DFT results

Formula, System, Functional, Remark, "q(EF = E_VBM), Si [e]", Stable charge state at the Si CBM [e]
interstitial H near the interface of nitrided SiO2 on Si(110), "5.1 Å into the amorphous SiO2 from interface 2, bonded to 1 O at charge +1, bonded to 1 Si at charge -1", HSE06, one site in one model; shallow levels aren't counted; its depth differs with its charge, 1, -1
oxygen vacancy with added hydrogen near the interface between Si4O5N2 and (001) silicon, 0.6 Å into the Si from interface 2, TASK, one site in one model; shallow levels aren't counted; a nearby site is lower; a lower state of another sort isn't counted, 1, -1